Computed values

ScO2 [C2/m, no. 12] | r2SCAN | field gradient Vzz (Sc) 0.90 ×10²¹ V/m² | field gradient's asymmetry (Sc) 0.50 | quadrupole coupling size (Sc) 4.81 MHz | highest NQR line (Sc) 1.00 MHz
LaCo2Ga2 [Fmmm] | r2SCAN | field gradient Vzz (La) 6.12 ×10²¹ V/m² | field gradient's asymmetry (La) 0.79 | quadrupole coupling size (La) 30.5 MHz | highest NQR line (La) 6.10 MHz | field gradient Vzz (Co) 3.45 ×10²¹ V/m² | field gradient's asymmetry (Co) 0.50